DFT results

Calculations on a neutral Zn-on-Mg antisite (site 2 of 2) in Mg2HgZn3Te6 (space group P3m1) (36-atom cell, from the pure elements) with PBEsol+D3(BJ) (remark: doubtful: it includes the strain energy of another functional's geometry) yield a defect formation energy of 1.02 eV.

Calculations on a neutral Ti vacancy (site 3 of 5) in HfTi5V2N4 (space group Pm) (36-atom cell, from the pure elements) with SCAN+rVV10 (remark: doubtful: it includes the strain energy of another functional's geometry) yield a defect formation energy of 3.95 eV.

With LDA, we obtain for a neutral As-on-Ga antisite defect (As(Ga)) (site 2 of 3) in InGa3Al4As8 (space group Pm) (32-atom host supercell, chemical potentials taken from the elemental phases) (remark: doubtful: it includes the strain energy of another functional's geometry) a defect formation energy of 1.81 eV.

Calculations on a neutral In vacancy (site 1 of 6) in In6NP3As2 (space group Cm) (36-atom cell, from the pure elements) with PET-OMat-S (machine-learned potential) yield a defect formation energy of 2.20 eV.